First-principles data

[r2SCAN+rVV10] tetragonal HgO in I4₁md, #109: net magnetization = 0.00 Bohr magnetons per atom
[PBE] LiCdBO3 in P-6: net magnetization = 0.00 Bohr magnetons per atom
[r2SCAN+rVV10] orthorhombic Sc₂Se₂IBr in Pmm2, #25: net magnetization = 0.00 Bohr magnetons per atom
[PBE] orthorhombic PrW₂B₆ in Immm, #71 (remark: 4f moments left out): net magnetization = 0.00 Bohr magnetons per atom
[r2SCAN+rVV10] triclinic SiPNCl₆ in P1̄, #2: net magnetization = 0.00 Bohr magnetons per atom
[r2SCAN] cubic NaCr₂H₆ in Fm3̄m, #225: net magnetization = 0.00 Bohr magnetons per atom
[PBEsol] hexagonal YCuSi in P6₃/mmc, #194: net magnetization = 0.00 Bohr magnetons per atom
[r2SCAN+rVV10] orthorhombic BaMn₂O₃ in Immm, #71: net magnetization = 0.00 Bohr magnetons per atom
[r2SCAN] CrB-type ZrAl in Cmcm: net magnetization = 0.00 Bohr magnetons per atom
[r2SCAN] NpMnB4 in Cmmm: net magnetization = 0.00 Bohr magnetons per atom
[r2SCAN] tetragonal LiSc₂Rh₅B₂ in P4/mmm, #123: net magnetization = 0.00 Bohr magnetons per atom
[r2SCAN+rVV10] LiMg2InTe4 in I-4: net magnetization = 0.00 Bohr magnetons per atom
[r2SCAN] orthorhombic Fr₃AuSn₄ in Imm2, #44: net magnetization = 0.00 Bohr magnetons per atom
[r2SCAN] orthorhombic Th₄Pa₃Ru₃ in Pnma, #62: net magnetization = 0.00 Bohr magnetons per atom
[r2SCAN] rhombohedral PtGeS in R3, #146: net magnetization = 0.00 Bohr magnetons per atom
[PBE+D3] tetragonal CuBr in P4₂/m, #84: net magnetization = 0.00 Bohr magnetons per atom
[r2SCAN+D3] monoclinic Ta₃SBr₇ in Cm, #8: net magnetization = 0.00 Bohr magnetons per atom
[PBE] tetragonal TaMoS in P4/nmm, #129: net magnetization = 0.00 Bohr magnetons per atom
[r2SCAN] trigonal K₃AlSb₂O₆ in P3̄m1, #164: net magnetization = 0.00 Bohr magnetons per atom
[r2SCAN+rVV10] monoclinic HfTiSe₆ in Pm, #6: net magnetization = 0.00 Bohr magnetons per atom
[HSEsol] monoclinic Bi₂InSe₄I in C2/m, #12: net magnetization = 0.00 Bohr magnetons per atom
[r2SCAN] CaLaCu in P21/m: net magnetization = 0.19 Bohr magnetons per atom
[r2SCAN] monoclinic KSi₂BS₆ in C2, #5: net magnetization = 0.00 Bohr magnetons per atom
[r2SCAN] tetragonal Ba₃LaCu₃O₈ in I4mm, #107: net magnetization = 0.00 Bohr magnetons per atom